First-principles data

According to HSE06, Sn<sub>4</sub>Au<sub>2</sub>Pd (010) in C2/m (4.2 Å film) has a calculated band gap of 0.0 eV.

According to LDA, Zn<sub>5</sub>HgS<sub>3</sub>Se<sub>3</sub> in Pm has a calculated widest gap near the Fermi level of 0.785 eV and a calculated gap between filled and empty levels of 0.785 eV.

According to HSE06, stannite-type CdCu<sub>2</sub>GeTe<sub>4</sub> has a calculated gap between filled and empty levels of 0.754 eV.

According to PBEsol, In<sub>2</sub>Sc<sub>4</sub>LuY<sub>3</sub>N<sub>10</sub> in C2 (remark: doubtful) has a mean electron effective mass of 0.32 electron masses.